Within r2SCAN+rVV10, a freestanding (011)-oriented HfO2 thin film 8 cation layers thick, cut from the ferroelectric orthorhombic Pca2_1 phase (polar axis c, with 1 × (O replaced by N on the positive face and O replaced by F on the negative face) per 37 Å² cell) (remark: not checked against measurements) is found to have an avg. cation Bader charge, cation layer no. 1 from positive polar face of 2.52 e, an avg. cation Bader charge, cation layer no. 2 from positive polar face of 2.61 e, an avg. cation Bader charge, cation layer no. 3 from positive polar face of 2.64 e, an avg. cation Bader charge, cation layer no. 4 from positive polar face of 2.65 e, an avg. cation Bader charge, cation layer no. 5 from positive polar face of 2.66 e and an avg. cation Bader charge, cation layer no. 6 from positive polar face of 2.66 e.
Within ωB97M-V/SMD//B3LYP-D4, the aqueous cleavage of the B-N bond of B(NH2)(OH)-NHB(NH2)2 (a cluster model of boron nitride) by OH⁻ (3 further explicit waters, etchant at 1 mol/L, associative path) (remark: this method missed its lab check) is found to have a Gibbs free energy of the reactant complex relative to the separated reactants at 25 °C of 24.3 kJ/mol, a ΔG_TS1 relative to the sum of the isolated reactants (B–O bond making, T = 25 °C) of 82.4 kJ/mol, a G_rel of the 1st intermediate (adduct, T = 25 °C, referenced to separated reactants) of 42.3 kJ/mol, a ΔG of TS2 vs. separated reactants (H transfer, 25 °C) of 62.8 kJ/mol, a Gibbs energy ΔG of the 2nd intermediate (addition complex) relative to the infinitely separated reactants at 25 °C of 51.1 kJ/mol and a Gibbs energy ΔG of the B–N bond-breaking transition state TS3 at 25 °C referenced to infinitely separated reactants of 52.8 kJ/mol.
SiH2Cl2 on an amorphous Al2O3 film surface with [OH] = 7.2 nm⁻² (coverage 0.90 per nm², intact) was studied in RPA+rSE@PBEsol//r2SCAN+rVV10 (remark: not checked against measurements; one small patch, and a learned potential made the glass; the surface is metastable, as it has a lower form; a bond of the surface opens), where its adsorbate binding energy Eb (more negative = stronger binding) equals -1.02 eV.
Within DFT (r2SCAN), P at the Ru(0001)/Si-terminated 3C-SiC(111) coincidence interface (most stable interstitial site, one solute atom per 0.76 nm², matched at 4:3 surface cells, rotated by 30°, SiC strained by 1.4% and 1.4%) (remark: not checked against measurements; an idealized interface, with no sites tried inside the SiC) is found to have a solute binding energy relative to a substitutional site in bulk Ru, negative if bound of 0.72 eV.
Si on Ga's site in beta-Ga2O3 (space group C2/m) (on the 4i site with 4 O neighbours at a mean 1.85 Å) was studied in hybrid DFT (HSE06) (remark: this method missed its lab check), where its highest stable charge state equals 1 e and its lowest value of q among the stable charge states equals 0.00 e.
Within DFT (r2SCAN), intermetallic K3Hg11 (space group Immm, no. 71) (r2SCAN structure, axes a < b < c) is found to have an average carrier speed at the Fermi level of 6.49 ×10⁵ m/s.
*SiCl2F2 → *SiCl2F + *F on the Ni/Si-terminated NiSi(111) facet was studied in optB88-vdW//rev-vdW-DF2 (remark: not checked against measurements), where its reaction energy relative to isolated adsorbed species, without coadsorbate interactions equals -1.18 eV.
Within harmonic transition-state theory on rev-vdW-DF2, the elementary step MoO(C6H6)* + * → MoO* + C6H6* on Mo(110) (remark: this method missed its lab check on barriers; the saddle has no imaginary mode on a rigid slab) is found to have a log10 of the rate constant of the forward reaction in s⁻¹ at 200 °C of 6.1, a log10 of the rate constant of the forward reaction in s⁻¹ at 300 °C of 7.3, a log10 of the rate constant of the forward reaction in s⁻¹ at 400 °C of 8.1 and a log10 of the reverse reaction rate per site in s⁻¹ at unit coverages and 300 °C of 9.7.
B on Si's site next to interstitial H in alpha-quartz SiO2 (space group P3221) (charge 0, C1 symmetry, atom: the defect's H, with 1 O as neighbours) was studied in DFT (r2SCAN), where its largest wavenumber from the one-atom partial Hessian (rest of the lattice frozen) equals 3610 cm-1, its Einstein wavenumber along the intermediate principal axis (all other atoms fixed) equals 931 cm-1 and its lowest principal Einstein frequency of the atom with the rest of the lattice held fixed equals 388 cm-1.
Within transition-state theory on optB88-vdW//r2SCAN+rVV10 (no better than guessing on published processes), the initial uptake of tetrakis(ethylmethylamido)hafnium after the inhibitor butanal (100 Pa; a layer with a one-molecule gap in each cell wherever it stays) on W(110) (bare) against a-Si3N4 terminated by NH2 at 4.3 per nm² and NH at 4.3 per nm² (precursor at 10 Pa) (remark: r2SCAN+rVV10 missed its lab check on sticking probabilities; first steps on ideal surfaces, not a film's selectivity; one patch of a glass that a learned potential made; the slab has a lower form; this approach missed its lab check on selectivity; uptake on W(110) may be too high) is found to have a log10 uptake rate on W(110) minus log10 uptake rate on Si3N4 at 150 °C of -4.4, a log10 uptake rate on W(110) minus log10 uptake rate on Si3N4 at 250 °C of -5.4 and a log10 uptake rate on W(110) minus log10 uptake rate on Si3N4 at 350 °C of -5.2.
Within r2SCAN + Boltzmann transport with a constant mean free path, intermetallic Ni3Sn (space group Pmmn, no. 59) (r2SCAN structure, axes a < c < b) (remark: not checked against measurements) is found to have a Δρ⊥/ρ0 (orbital, averaged over three axes, Bλ = 100 T·nm) of 1.2 %, a Δρ⊥/ρ0 (orbital, averaged over three axes, Bλ = 1000 T·nm) of 29 %, an orbital contribution to the longitudinal magnetoresistance at Bλ = 100 T nm, averaged over x, y and z of 0.89 % and an orbital contribution to the longitudinal magnetoresistance at Bλ = 1000 T nm, averaged over x, y and z of 18 %.
a freestanding ZrO2 membrane with (211) faces and 5 cation layers, derived from the antipolar orthorhombic Pbca polymorph (indexed on a 10.1 × 5.3 × 5.1 Å cell, at +1.5% biaxial strain, bare) was studied in r2SCAN+rVV10 (remark: not checked against measurements), where its average bond distance in metal layer 1 counting inward from the surface (mean of top and bottom) equals 2.130 Å, its average bond distance in metal layer 2 counting inward from the surface (mean of top and bottom) equals 2.160 Å and its average bond distance in metal layer 3 counting inward from the surface (mean of top and bottom) equals 2.161 Å.
Within r2SCAN+rVV10, the reaction Si-C + H2 → Si-H + H-C of one molecule with one Si-C bond in amorphous SiOCN (hydrogen content 11 at.%, cell composition Si40O40N18C10H14) (at one 1.98 Å bond picked for a low transition state, with the attacked Si bonded to 2 O, 1 N and 1 C, and the leaving C to 2 H and 2 Si at angles of 97°, 109° and 140° to the bond) (remark: this method missed its lab check on reaction energies; the glass is a bond-switching model) is found to have a free energy change of the reaction at 25 °C with every gaseous species at 1 bar of -1.46 eV, a free energy change of the reaction at 400 °C with every gaseous species at 1 bar of -1.00 eV and a free energy change of the reaction at 900 °C with every gaseous species at 1 bar of -0.38 eV.
Within PBEsol on HSE06 geometries, titanium at the gallium position (TiGa) in alpha-gallium(III) nitride (charge 0, spin 1/2, about Cs symmetry) is found to have a combined contribution of all gallium atoms to the net spin magnetisation of 0.17 electrons, a combined contribution of all nitrogen atoms to the net spin magnetisation of 0.21 electrons and a combined contribution of all titanium atoms to the net spin magnetisation of 0.62 electrons.
Within optB88-vdW//r2SCAN+rVV10, bis(ethylcyclopentadienyl)ruthenium adsorbed on a full inhibitor layer of N,N-dimethylaniline (bound by PhNMe2 → C8H10N* + ½ H2; 2.2 per nm²) on clean TiN(100) (1.78 nm² cell) (remark: not checked against measurements; its electronic state is in doubt) is found to have an energy change on adsorption of the intact molecule (negative if bound) of -1.00 eV.
Within ωB97M-V/SMD//B3LYP-D4 with no outer waters, the aqueous conversion of [MoCl2(OH)4]²⁻ (octahedral, triplet) to [MoOCl2(OH)2]²⁻ (trigonal bipyramidal, singlet) (balanced by liquid water) (remark: not checked against measurements) is found to have a ΔG°(25 °C) of 6.5 kJ/mol.
Within detailed balance with unit sticking on r2SCAN+rVV10//rev-vdW-DF2, H2* on Rh(111) (remark: the same calculation in rev-vdW-DF2 missed its lab check on binding energies; the slab's lower magnetic state isn't used) is found to have a log10(kd/s⁻¹) for desorption at 200 °C of 7.4, a log10(kd/s⁻¹) for desorption at 300 °C of 8.6 and a log10(kd/s⁻¹) for desorption at 400 °C of 9.3.
Within HSE06 on r2SCAN+rVV10 geometries, layered hexagonal phase of AlN containing calcium at 25% and hafnium at 25% of the cation sites, constrained to stay flat (stress-free, one quasi-random Al24Ca12Hf12N48 cell) (remark: this method missed its lab check) is found to have a calculated energy band gap (counting any defect levels) of 2.0 eV.
Within HSE06-D3(BJ)//r2SCAN+rVV10, tricarbonyl(trimethylenemethane)ruthenium adsorbed on a full inhibitor layer of butanoic acid (bound by nPrCOOH + NH2* → C4H7O2* + NH3; 4.3 per nm²) on a-Si3N4 with an areal density of 4.3 per nm² for NH2 and 4.3 per nm² for NH (1.16 nm² cell) (remark: not checked against measurements; one patch of a glass that a learned potential made; the slab has a lower form) is found to have an energy change on adsorption of the intact molecule (negative if bound) of -0.63 eV.
antiparallel bilayer HfS2 sliding from AbC AcB to AbC BaC stacking (at -4% biaxial strain, sites lettered from the bottom, anions in capitals) was studied in rev-vdW-DF2 (remark: not checked against measurements; sensitive to the choice of valence shells), where its binding energy between the layers equals 19.79 meV/Å², its energy barrier to lateral sliding of the layers equals 10.91 meV per unit cell, its lateral sliding barrier divided by the in-plane cell area equals 1.045 meV/Å² and its max. interlayer shear stress equals 261 MPa.
Within rev-vdW-DF2, the reaction CH3CCHN(CH3)CH3* → CH3CCN(CH3)CH3* + H* on Al/Ni-terminated NiAl(110) (remark: not checked against measurements) is found to have a reaction energy relative to isolated adsorbed species, without coadsorbate interactions of 0.05 eV.
Hafnium at an interstitial site (Hf_i) in zinc-blende SiGe (space group F-43m, no. 216) (an ordered alloy, in the lowest form on its migration path) was studied in DFT (r2SCAN) (remark: not checked against measurements), where its relaxation volume in charge state 0 equals 14.9 Å^3.
Within ωB97M-V//ωB97X-D3(BJ), Ru(CO)3(OH2)(g) dissociating to Ru(CO)3(g) and H2O(g) (remark: not checked against measurements) is found to have an energy required to break the bond at T = 0 K of 0.91 eV.
dissociation of adsorbed SiHCl3 into adsorbed SiHCl2 and an adsorbed Cl atom on Ni-terminated δ-Ni2Si(100) (axes b < a < c) was studied in harmonic transition-state theory on rev-vdW-DF2 (remark: this method missed its lab check on barriers; it probably has a faster way to split), where its log10 of the rate constant of the forward reaction in s⁻¹ at 200 °C equals 9.6, its log10 of the rate constant of the forward reaction in s⁻¹ at 300 °C equals 10.1, its log10 of the rate constant of the forward reaction in s⁻¹ at 400 °C equals 10.4, its log10 of the reverse reaction rate per site in s⁻¹ at unit coverages and 300 °C equals 4.5 and its log10 of the reaction probability per gas-surface collision at 300 °C equals 0.0.